Compound & Case & Method & Si-N bond distance (bond to the leaving group) [Å] & Si-F bond length (entering group) [Å] & Angle subtended at the central atom by the added group and the leaving group [deg] \\
\hline
first intermediate in the wet etching of silicon nitride by HF2⁻(aq), modeled as Si-N bond breaking in the Si(OH)3-NH2 cluster & no further explicit waters, etchant at 1 mol/L, associative path; at this point: adduct & B3LYP-D4/C-PCM & 1.719 & 1.751 & 90 \\